Calculated properties

crystal & symmetry & case & theory & remark & result & lab value \\
\hline
α-tin monoxide & P4/nmm & point defect Sc$_\text{Sn}$ & DD-RSH-CAM + a hydrogenic model with r2SCAN's band mass & an unsure finite-size correction; less sure for a partly filled d or f shell; the host's gap may be too wide; this method missed its lab check & (0/1+) thermodynamic transition level above the valence band edge 0.49 eV; (0/1+) thermodynamic transition level below the conduction band edge 0.01 eV & - \\
c-boron nitride & - & point defect S$_\text{N}$ & DD-RSH-CAM + a hydrogenic model with r2SCAN's band mass & this method missed its lab check & (0/1+) thermodynamic transition level above the valence band edge 6.43 eV; (0/1+) thermodynamic transition level below the conduction band edge 0.11 eV & BN (cubic, F-43m): defect level below the conduction band = 0.32 eV (single crystal, for S, donor, activation energy) \\
Cl_S substitutional impurity in free-standing monolayer SnS with a puckered honeycomb lattice & - & - & rev-vdW-DF2 & depends on the cell's size; a carrier spreads over the cell; one charge is never the lowest in HSE06 (negative U); such values missed their lab check & (0/1+) thermodynamic transition level above the valence band edge 1.27 eV; (0/1+) thermodynamic transition level below the conduction band edge 0.23 eV; ε(+1/0) − E$_{vac}$ -3.52 eV; (1−/0) thermodynamic transition level above the valence band edge 1.65 eV; (1−/0) thermodynamic transition level below the conduction band edge -0.14 eV; ε(0/-1) − E$_{vac}$ -3.14 eV & - \\
wurtzite BeO & P63mc & vanadium (V, which isn't a vacancy) on Be's site & r2SCAN with HSE06 band edges & less sure for a partly filled d or f shell; a charge may not be stable; an unsure finite-size correction; the host's gap may be too narrow; this method missed its lab check & (3−/2−) thermodynamic transition level above the valence band edge 9.34 eV; (3−/2−) thermodynamic transition level below the conduction band edge 0.23 eV & - \\